DFT results

Si(OSiH3)3-H + H2F3⁻ (Si-H cleavage in water, Si native oxide cluster model), microsolvated by 3 extra waters, 1 mol/L etchant, associative route by LC-ωPBE-D3(BJ)/SMD//B3LYP-D4 (remark: this method missed its lab check; the change with temperature is unreliable; B3LYP-D4 and ωB97M-V disagree, so the saddle may be misplaced) -> base-10 logarithm of the per-bond Eyring rate in s⁻¹ at 80 °C and an etchant concentration of 1 mol L⁻¹ -2.0
neutral Si–N hydrolysis of Si(NH2)2F-NHSiH3 (Si3N4 cluster model) in water, neat H₂O, associative path, 6 added explicit H₂O by ωB97M-V/C-PCM//B3LYP-D4 (remark: this method missed its lab check; the change with temperature is unreliable; ωB97M-V's Si-N barriers are far below those from measured etch rates) -> log10 k (Eyring, per bond, k in s⁻¹, 80 °C, pure water) 1.5, log10 k (Eyring, per bond, k in s⁻¹, 160 °C, pure water) 1.5
the aqueous cleavage of the Ge-H bond of GeH(GeH3)2-H (a cluster model of germanium) by water (helped by H3PO4), 3 further explicit waters, etchant at 1 mol/L, direct path with no adduct by PBE0-D3(BJ)/SMD//B3LYP-D4 (remark: this method missed its lab check; the change with temperature is unreliable; ωB97M-V's barriers for Ge and SiGe are far above those from measured etch rates) -> base-10 logarithm of the per-bond Eyring rate in s⁻¹ at 80 °C and an etchant concentration of 1 mol L⁻¹ -11.1, base-10 logarithm of the per-bond Eyring rate in s⁻¹ at 160 °C and an etchant concentration of 1 mol L⁻¹ -8.5
Si–O bond cleavage in Si(OH)3-OSi(OH)F2 (a cluster model of SiO2) by HF in aqueous solution, microsolvated by 3 extra waters, 1 mol/L etchant, associative route by LC-ωPBE-D3(BJ)/SMD//B3LYP-D4 (remark: this method missed its lab check; the change with temperature is unreliable) -> base-10 logarithm of the per-bond Eyring rate in s⁻¹ at 80 °C and an etchant concentration of 1 mol L⁻¹ 5.3
the aqueous cleavage of the Si-H bond of Si(SiH3)(PH2)(OH)-H (a cluster model of silicon with phosphorus) by water, 3 further explicit waters, in pure water, associative path by ωB97M-V/C-PCM//B3LYP-D4 (remark: this method missed its lab check; the change with temperature is unreliable) -> log10 k (Eyring, per bond, k in s⁻¹, 80 °C, pure water) -4.3, log10 k (Eyring, per bond, k in s⁻¹, 160 °C, pure water) -2.7
the aqueous cleavage of the Si-Cl bond of SiCl(OH)2-Cl by water, 3 further explicit waters, in pure water, associative path by PBE0-D3(BJ)/SMD//B3LYP-D4 (remark: this method missed its lab check; the change with temperature is unreliable) -> log10 k (Eyring, per bond, k in s⁻¹, 80 °C, pure water) 5.6, log10 k (Eyring, per bond, k in s⁻¹, 160 °C, pure water) 5.5
Sc-O bond breaking by OH⁻(aq) in Sc2O3 modeled as a Sc(OH)2(H2O)-OSc(OH)2(H2O) cluster, reactants plus 3 explicit H2O, etchant conc. 1 M, hydrolysis route by PBE0-D3(BJ)/SMD//B3LYP-D4 (remark: this method missed its lab check; the change with temperature is unreliable; the metal has fewer neighbors than in many solids, so may react far more easily than its film; the metal may hold too few waters; ωB97M-V's barriers on metals are below measured ones; forms with a further bridge, which can be much lower, were left out) -> base-10 logarithm of the per-bond Eyring rate in s⁻¹ at 80 °C and an etchant concentration of 1 mol L⁻¹ 5.6
Si-Si cleavage step of a-Si etching by aqueous OH⁻ (modeled at SiH2-SiH2 in the ring cluster SiH2(SiH2)5), microsolvated by 3 extra waters, 1 mol/L etchant, associative route by LC-ωPBE-D3(BJ)/SMD//B3LYP-D4 (remark: this method missed its lab check; the change with temperature is unreliable) -> base-10 logarithm of the per-bond Eyring rate in s⁻¹ at 80 °C and an etchant concentration of 1 mol L⁻¹ 1.3
Si–Si hydrolysis of Si(SiH3)(OH)2-SiH3 (silicon cluster model, aqueous, HF-assisted), 3 more waters included explicitly, 1 mol dm⁻³ etchant, proceeds directly with no adduct by ωB97M-V/C-PCM//B3LYP-D4 (remark: this method missed its lab check; the change with temperature is unreliable) -> base-10 logarithm of the per-bond Eyring rate in s⁻¹ at 80 °C and an etchant concentration of 1 mol L⁻¹ -5.5
aqueous cleavage of the Sn-O bond of Sn(CH3)(OH)2-OSn(OH)2CH3 (a cluster model of a tin-oxo resist) by H2O2 (keeping its O-O bond), 3 additional explicit water molecules, 1 M etchant, pathway in which the metal first binds the incoming group by ωB97M-V/C-PCM//B3LYP-D4 (remark: this method missed its lab check; the change with temperature is unreliable; the metal has fewer neighbors than in many solids, so may react far more easily than its film; the metal may hold too few waters; ωB97M-V's barriers on metals are below measured ones; forms with a further bridge, which can be much lower, were left out) -> base-10 logarithm of the per-bond Eyring rate in s⁻¹ at 80 °C and an etchant concentration of 1 mol L⁻¹ 7.4
the aqueous cleavage of the Si-C bond of Si(OH)3-CH3 (a cluster model of a low-k organosilicate) by F⁻ with NH4⁺, 3 further explicit waters, etchant at 1 mol/L, its parts already together, associative path by LC-ωPBE-D3(BJ)/SMD//B3LYP-D4 (remark: this method missed its lab check; the change with temperature is unreliable) -> common logarithm of the transition-state theory (TST) rate per bond per second with 1 molar pre-associated etchant at 80 °C -14.7
aqueous acid attack by H3O⁺ on cluster-modeled SiGe (Ge(SiH3)(OH)2-SiH3) with hydrolytic Ge-Si bond rupture, 3 more waters included explicitly, 1 mol dm⁻³ etchant, proceeds directly with no adduct by LC-ωPBE-D3(BJ)/SMD//B3LYP-D4 (remark: this method missed its lab check; the change with temperature is unreliable; probably too high, as the hydronium must stay beside the bond; ωB97M-V's barriers for Ge and SiGe are far above those from measured etch rates) -> base-10 logarithm of the per-bond Eyring rate in s⁻¹ at 80 °C and an etchant concentration of 1 mol L⁻¹ -19.3, base-10 logarithm of the per-bond Eyring rate in s⁻¹ at 160 °C and an etchant concentration of 1 mol L⁻¹ -15.4
Si–Ge bond cleavage in SiF3-GeH3 (a cluster model of SiGe) by HF in aqueous solution, microsolvated by 3 extra waters, 1 mol/L etchant, associative route by PBE0-D3(BJ)/SMD//B3LYP-D4 (remark: this method missed its lab check; the change with temperature is unreliable; a lower path may exist; ωB97M-V's barriers for Ge and SiGe are far above those from measured etch rates) -> base-10 logarithm of the per-bond Eyring rate in s⁻¹ at 80 °C and an etchant concentration of 1 mol L⁻¹ -2.1
Ge–H bond cleavage by F⁻ in the germanium cluster model GeH2(GeH3)–H in aqueous solution, 3 more waters included explicitly, 1 mol dm⁻³ etchant, proceeds directly with no adduct by LC-ωPBE-D3(BJ)/SMD//B3LYP-D4 (remark: this method missed its lab check; the change with temperature is unreliable; ωB97M-V's barriers for Ge and SiGe are far above those from measured etch rates) -> base-10 logarithm of the per-bond Eyring rate in s⁻¹ at 80 °C and an etchant concentration of 1 mol L⁻¹ -15.3
Si-O bond breaking by OH⁻(aq) in SiO2 modeled as a SiF3-OSi(OH)3 cluster, microsolvated by 3 extra waters, 1 mol/L etchant, associative route by r2SCAN-D4/SMD//B3LYP-D4 (remark: this method missed its lab check; the change with temperature is unreliable) -> base-10 logarithm of the per-bond Eyring rate in s⁻¹ at 80 °C and an etchant concentration of 1 mol L⁻¹ 3.9
the aqueous cleavage of the Si-O bond of SiF3-OSi(OSiH3)3 (a cluster model of SiO2) by HF, 3 further explicit waters, etchant at 1 mol/L, associative path by LC-ωPBE-D3(BJ)/SMD//B3LYP-D4 (remark: this method missed its lab check; the change with temperature is unreliable) -> base-10 logarithm of the per-bond Eyring rate in s⁻¹ at 80 °C and an etchant concentration of 1 mol L⁻¹ 6.4
Si–H oxidation in Si(SiH3)3–H (Si model cluster) by HO2⁻(aq), 3 extra explicit H2O, [etchant] = 1 M, multistep oxidation pathway by ωB97M-V/C-PCM//B3LYP-D4 (remark: this method missed its lab check; the change with temperature is unreliable; probably too high, as this functional overestimates saddles with a long O-O bond) -> base-10 logarithm of the per-bond Eyring rate in s⁻¹ at 80 °C and an etchant concentration of 1 mol L⁻¹ -1.1
aqueous-phase reaction of HF with Si(OH)3-SiH3 (Si cluster model) that breaks the Si-Si bond, microsolvated by 3 extra waters, 1 mol/L etchant, associative route by PBE0-D3(BJ)/SMD//B3LYP-D4 (remark: this method missed its lab check; the change with temperature is unreliable) -> base-10 logarithm of the per-bond Eyring rate in s⁻¹ at 80 °C and an etchant concentration of 1 mol L⁻¹ 0.6
the aqueous cleavage of the Ge-O bond of GeH3-OH by F⁻, 3 further explicit waters, etchant at 1 mol/L, associative path by LC-ωPBE-D3(BJ)/SMD//B3LYP-D4 (remark: this method missed its lab check; the change with temperature is unreliable; rough, as its top isn't a saddle) -> base-10 logarithm of the per-bond Eyring rate in s⁻¹ at 80 °C and an etchant concentration of 1 mol L⁻¹ -1.4
Hf–O bond cleavage in Hf(OH)3-OHf(OH)3 (HfO2 cluster model) by HF2⁻ and NH4⁺ in aqueous solution, extra explicit H2O: 3, etchant: 1 mol/L, preassociated, pathway: metal binds incoming ligand first by ωB97M-V/C-PCM//B3LYP-D4 (remark: this method missed its lab check; the change with temperature is unreliable; the metal has fewer neighbors than in many solids, so may react far more easily than its film; the metal may hold too few waters; ωB97M-V's barriers on metals are below measured ones; forms with a further bridge, which can be much lower, were left out) -> common logarithm of the transition-state theory (TST) rate per bond per second with 1 molar pre-associated etchant at 80 °C -1.9
aqueous-phase Si–O bond scission in the SiO2 cluster model Si(OSiH3)(OH)2-OSiH3 by CH3COOH, microsolvated by 3 extra waters, 1 mol/L etchant, associative route by ωB97M-V/C-PCM//B3LYP-D4 (remark: this method missed its lab check; the change with temperature is unreliable) -> base-10 logarithm of the per-bond Eyring rate in s⁻¹ at 80 °C and an etchant concentration of 1 mol L⁻¹ -1.9
aqueous oxidation of the Si-H bond of Si(SiH3)3-H (a cluster model of silicon) by H2O2 with NH3, +3 explicit H2O, [preassociated etchant] = 1 M, stepwise oxidation by ωB97M-V/C-PCM//B3LYP-D4 (remark: this method missed its lab check; the change with temperature is unreliable; probably too high, as this functional overestimates saddles with a long O-O bond) -> common logarithm of the transition-state theory (TST) rate per bond per second with 1 molar pre-associated etchant at 80 °C -7.8
the aqueous cleavage of the Si-F bond of Si(OSiH3)3-F (a cluster model of fluorinated SiO2) by water, 3 further explicit waters, in pure water, associative path by LC-ωPBE-D3(BJ)/SMD//B3LYP-D4 (remark: this method missed its lab check; the change with temperature is unreliable) -> log10 k (Eyring, per bond, k in s⁻¹, 80 °C, pure water) 1.7, log10 k (Eyring, per bond, k in s⁻¹, 160 °C, pure water) 1.9
the aqueous cleavage of the Si-N bond of Si(OSi(OH)3)(OH)2-NHSiH3 (a cluster model of nitride with silica on it) by HF2⁻, 3 further explicit waters, etchant at 1 mol/L, associative path by PBE0-D3(BJ)/SMD//B3LYP-D4 (remark: this method missed its lab check; the change with temperature is unreliable; ωB97M-V's Si-N barriers are far below those from measured etch rates) -> base-10 logarithm of the per-bond Eyring rate in s⁻¹ at 80 °C and an etchant concentration of 1 mol L⁻¹ 4.9